DFT results

* C15 NbCo2 (Fd-3m): BLYP spin magnetic moment μS on the niobium atom 0.03 Bohr magnetons, spin magnetic moment μS on the cobalt atom 0.20 Bohr magnetons
* Ti2GaN MAX phase: revTPSS elastic stiffness constant C33 301 GPa, elastic stiffness constant C44 133 GPa, elastic stiffness constant C66 120 GPa
* RbFeMo2O8 (P-3m1): r2SCAN0 calculated direct gap Eg^dir 5.33 eV
* BaTiSi3O9 (P-6c2): revPBE+D3 shear modulus of a randomly oriented polycrystal 55.9 GPa, isotropic Young's modulus 144 GPa, polycrystalline Poisson's ratio ν 0.284, elastic stiffness constant C11 180 GPa, elastic stiffness constant C12 63.3 GPa, elastic stiffness constant C13 77.5 GPa